Computed values

H–Si(μ-O)Si–OH surface dimer by VASP (PBE, half hole) -> O 1s BE shift 0.32 eV, Si 2p binding energy shift of the left atom 1.14 eV
H3CO–Si–O–Si(NH)–H dimers by VASP (PBE, half hole) -> O 1s BE shift 0.17 eV, right-atom Si 2p BE shift 1.27 eV
Cl–Si(O)(O)–CH2–Si–OH dimer structure at a strain of +0.5% by VASP (PBE, half hole) -> O 1s BE shift -0.09 eV, right-atom Si 2p BE shift 1.18 eV
H–Si(μ-S)Si–OCH3 surface dimer (strain ε = +0.5%) by Quantum ESPRESSO (PBE, equivalent core) -> O 1s BE shift -0.08 eV, Si 2p binding energy shift of the left atom 0.52 eV
+1.5% strained surface of H3CO–Si(O)–CH2–Si–H dimers by VASP (PBE, half hole) -> O 1s BE shift 0.12 eV, Si 2p binding energy shift of the left atom 1.40 eV
Si(O)(O)–O–Si dimer capped with Cl (left) and CH3 (right) at a strain of +1% by VASP (PBE, half hole) -> O 1s BE shift -0.43 eV, Si 2p binding energy shift of the left atom 3.89 eV, right-atom Si 2p BE shift 1.25 eV
surface of HO–Si(O)(O)–Si–OH dimers at a strain of +1% by VASP (PBE, half hole) -> O 1s BE shift 0.63 eV, Si 2p binding energy shift of the left atom 2.61 eV, right-atom Si 2p BE shift 1.02 eV
Si(O)(O)–O–Si dimer capped with Br (left) and NH2 (right) at a strain of +0.5% by Quantum ESPRESSO (PBE, equivalent core) -> O 1s BE shift -0.06 eV, right-atom Si 2p BE shift 1.62 eV